DFT results

Within r2SCAN, an O vacancy with 2 N in place of 2 O beside it near the interface of amorphous SiO2 on amorphous InGaZnO4 (model 2) (2.3 Å into the amorphous InGaZnO4 from interface 1) (remark: one site in one model; one charge is only metastable; the glass itself may hold the carrier; includes a wider rearrangement of the stack; an unsure charge correction; its depth differs with its charge; the same calculation in HSE06 missed its lab check) is found to have a transition level above valence band of amorphous InGaZnO4 (+3/+2) of 1.64 eV.
O vacancy with added H near the amorphous Al2O3/amorphous InGaZnO4 interface (in the amorphous Al2O3, 1.2 Å away from interface 1) was studied in HSE06 (remark: one site in one model; one charge is only metastable; the passivant doesn't stay bonded at the defect; includes a wider rearrangement of the stack; this method missed its lab check), where its transition level above valence band of amorphous InGaZnO4 (+3/+2) equals 4.25 eV.